Simulation summary

ScPtCu₄ in F-43m by r²SCAN => EFG Vzz (Sc) 0.00 ×10²¹ V/m², EFG Vzz (Pt) 0.00 ×10²¹ V/m², EFG Vzz (Cu) -2.08 ×10²¹ V/m², EFG asymmetry (Cu) 0.00, modulus of the copper nuclear quadrupole coupling e²Qq/h 11.0 MHz, highest zero-field quadrupole resonance frequency of the Cu nuclei 5.52 MHz
HfTaTe4 in P2/m by r2SCAN+rVV10 => EFG Vzz (Hf) -14.8 ×10²¹ V/m², EFG asymmetry (Hf) 0.21, modulus of the hafnium nuclear quadrupole coupling e²Qq/h 1207 MHz, highest zero-field quadrupole resonance frequency of the Hf nuclei 258 MHz, EFG Vzz (Ta) -16.9 ×10²¹ V/m², EFG asymmetry (Ta) 0.29